{"formula": "ScTi2Al4", "sg": "I4/mmm", "case": "neutral Ti-on-Sc antisite, 28-atom cell, from the pure elements", "xc": "DFT-PBEsol", "formation energy [eV]": 0.7}
{"formula": "monoclinic Sr2BiSbO2S3", "sg": "Cm, No. 8", "xc": "BLYP", "remark": "doubtful: it includes the strain energy of another functional's geometry", "energy of mixing from Sr2Sb2O2S3 and Sr2Bi2O2S3 in the C2/m structure [meV/atom]": -0.253}
{"formula": "wurtzite-stannite Cu2HgSiSe4", "case": "Ga dopant on a Si site, on 1 of 4 sublattice sites", "xc": "DFT-r2SCAN", "calculated widest gap near the Fermi level [eV]": 0.365, "calculated gap between filled and empty levels [eV]": 0.000}
{"formula": "trigonal Zr3Nb2MoN6", "sg": "P3m1, No. 156", "case": "Ti dopant on a Nb site (site 2 of 2), on 1 of 8 sublattice sites", "xc": "DFT-HSE06", "remark": "doubtful: it includes the strain energy of another functional's geometry", "substitution energy [eV]": -0.9}
{"formula": "orthorhombic CrCl2I", "sg": "Cmcm, No. 63", "xc": "r2SCAN+rVV10", "remark": "not the ground state", "formation energy [eV per atom]": -1.3, "measured": "CrCl2I (phase not stated): formation enthalpy -100 kcal/mol (298 K)"}
{"formula": "monoclinic Pt4CuSn (100) surface", "sg": "C2/m, No. 12", "case": "film 8.8 angstroms in thickness", "xc": "DFT-HSE06", "remark": "doubtful: it includes the strain energy of another functional's geometry", "surface energy [J/m²]": 1.4}
{"formula": "trigonal Hf3Sn2S7Se3", "sg": "P3m1, No. 156", "case": "As dopant on a Se site (site 3 of 3), on 1 of 9 sublattice sites", "xc": "HSE06+D3(BJ)", "remark": "doubtful: the k-mesh, or the interpolation on it, may be too coarse", "net spin moment of the cell [μB]": 0.000, "largest spin moment on one atom [μB]": 0.000}
{"formula": "tetragonal Sc4RuPd3", "sg": "P4/mmm, No. 123", "xc": "DFT-HSE06", "remark": "doubtful: it includes the strain energy of another functional's geometry", "formation energy [eV per atom]": -1.0}